DFT results

Compound  Symmetry  System  Method  Remark  Result
reaction RhO(EtCp)* → Rh(EtCp)* + O* on Rh(111)  -  -  harmonic transition-state theory on rev-vdW-DF2  this method missed its lab check on barriers  lg(k$_{fwd}$/s⁻¹) at 200 °C 11.5; lg(k$_{fwd}$/s⁻¹) at 300 °C 11.8; lg(k$_{fwd}$/s⁻¹) at 400 °C 11.9; log10 of the site-normalized backward rate constant in s⁻¹ at unit coverages, 300 °C 9.3
amorphous InGaZnO$_{4}$ with a low mass density of 5.24 g cm⁻³  -  In atom (neighbours O at 2.02, 2.16, 2.20 and 2.38 Å; nearest metal In at 3.11 Å; 2.03 Å from the defect) with the most spin in its sphere at an O vacancy (charge +1; the missing O was bonded to 3 In and 1 Zn; nearest metals In at 1.6 Å, In at 2.0 Å, In at 2.8 Å, Zn at 2.8 Å and Zn at 3.3 Å)  r2SCAN  not checked against measurements; a learned potential made the glass; this method's Ga and In couplings were 30 to 70% too small in two measured radicals; the isotropic part lacks core polarization; this form is never the stable one in HSE06  isotropic part of the ¹¹⁵In hyperfine tensor 1830 MHz; ¹¹⁵In A-tensor principal value (smallest by absolute value) 1764 MHz; principal ¹¹⁵In hyperfine coupling constant of intermediate magnitude 1766 MHz; largest-magnitude principal value of the ¹¹⁵In hyperfine tensor 1960 MHz
Cu(111) with Ti in a quarter of its top layer  -  -  r2SCAN+rVV10  the added element's arrangement is assumed  E$_{d}$ − E$_{F}$ (outermost-layer Cu atoms) -3.17 eV; E$_{d}$ − E$_{F}$ (outermost-layer Ti atoms) 0.29 eV
isolated system of one neutral ruthenium atom and one neutral rhodium atom  -  classical trajectories on the repulsive branch of the lowest potential curve found, at the stated c.m. energy  scalar-relativistic MP2  not checked against measurements; less sure, as one determinant describes the pair poorly; far from CCSD(T), as second order isn't enough  diffusion cross section at 100 eV 4.44 Å²; diffusion cross section at 300 eV 3.02 Å²; diffusion cross section at 1000 eV 1.80 Å²; diffusion cross section at 3000 eV 0.982 Å²
iridium  Fm$\bar{3}$m  Mg solute atom at an Ir lattice site, coherent TB on (111),  PBEsol on r2SCAN geometries  not checked against measurements  ΔE$_{seg}$ (site adjacent to the fault plane, nearest position, negative = segregation favored) -0.178 eV
Si(110) with a single hydrogen atom chemisorbed on each first-layer silicon atom  -  etch step (*Si)(*SiH)SiF2 + HF(g) + NH3(g) → (*SiH)SiF3 + *SiH + NH3(g) (HF breaking the Si-Si back bond, with NH3 as the proton's relay; once the site has reacted with 1 HF), supercell cross-section 1.25 nm²  transition-state theory on HSE06-D3(BJ)//r2SCAN+rVV10 with a ωB97M-V cluster correction  r2SCAN+rVV10 missed its lab check on barriers  log10 of the rate constant of crossing the barrier in s⁻¹ (from an intermediate, 25 °C) 10.5; log10 of the rate constant of crossing the barrier in s⁻¹ (from an intermediate, 250 °C) 11.4; log10 of the rate constant of crossing the barrier in s⁻¹ (from an intermediate, 600 °C) 11.9
gas-phase dissociative ionization e⁻ + Ta(NtBu)(OH)2 → Ta(OH)2 + NtBu⁺ (rearranged) + 2 e⁻  -  -  ωB97M-V//ωB97X-D3(BJ)  not checked against measurements; a ground state's spin is unsure  thermochemical reaction threshold ΔE(0 K) 11.56 eV
otherwise H-terminated Ge(001)-(2×1)  -  reaction GeCl2(g) → GeCl2* (addition to dangling bonds; the Ge atom bridges the two sites) at the two atoms of one dimer (bare Ge and bare Ge), periodic surface cell, 2.56 nm²  RPBE//r2SCAN+rVV10  not checked against measurements; one of the step's bonds has already formed  E$_{ads}$ before reaction (negative = bound) -0.19 eV
a (111) superlattice of rock-salt MgO and BeO  -  4 and 2 cation planes in turn, stress-free, space group Cm, pseudocubic axes a ≤ b ≤ c  PBEsol  not checked against measurements; the rock-salt cell is partly reconstructed; functionals give different space groups  a-axis length 3.895 Å; unit cell parameter b 4.242 Å; lattice constant c 4.280 Å; formula-unit volume 17.63 Å3; largest deviation of α, β or γ from 90° 4.0 degrees
SF$_{6}$ on unpassivated MgO(100)  -  adsorbed as the whole molecule, 0.71 per square nanometre  rev-vdW-DF2//r2SCAN+rVV10  not checked against measurements  adsorbate binding energy E$_{b}$ (more negative = stronger binding) -0.17 eV
amorphous indium gallium oxide with an atomic In:Ga ratio of 2:1  -  Ga atom (bonded to 4 O; 3.43 Å from the defect) at an O vacancy holding one H (charge +1; as H on metal; the missing O was bonded to 2 In and 1 Ga; nearest metals Ga at 1.9 Å, In at 2.0 Å, In at 2.1 Å, Ga at 3.4 Å and In at 3.6 Å)  LAK on r2SCAN geometries  such values missed their lab check; a learned potential made the glass  ⁷¹Ga QCC (C_Q) -11.5 MHz
vacuum-separated HfO$_{2}$ (001) slab containing 6 cation planes and constructed from the tetragonal structure (space group P42/nmc)  -  H$_{2}$O adsorbed on both surfaces at 1 per 25 Å² each, indexed to lattice parameters 3.6, 3.6 and 5.2 Å  r2SCAN+rVV10  not checked against measurements; the film left that phase as it relaxed, and what it became depends on the search; sensitive to the arrangement of H; the k-mesh can miss a band edge  ionization energy averaged over both surfaces 7.09 eV; E$_{ea}$ averaged over the two sides 2.21 eV; computed band gap (counting any surface states) 4.88 eV